Simulation summary

[rev-vdW-DF2] Ru(10-15) with adsorbed CCC(CH2)CO: nearest-neighbour C_ads–Ru_surf distance = 2.04 Å, nearest-neighbour O_ads–Ru_surf distance = 2.08 Å, length of the longest C-C bond within the adsorbed species = 1.49 Å, d_max(C-H) within the adsorbate = 1.10 Å, length of the C–O bond in the adsorbed state = 1.29 Å